Computed values

Hf₂Ge [I4/mcm], biaxially strained by +1.2% in the (001) plane by DFT (PBE) (remark: doubtful: the k-mesh, or the interpolation on it, may be too coarse) => density of states within about 0.2 eV of the Fermi level 0.322 states/eV per atom